Computed values

Calculations on CHf₃N₂ [P2₁/m] (biaxially strained by +1% in the (001) plane) with GGA-PBEsol yield a volume of 11.8 Å³ per atom.
Calculations on titanium chromium nitride (TiCrN) [Cmmm] with PET-OMat-S (machine-learned potential) yield a volume of 11.1 Å³ per atom.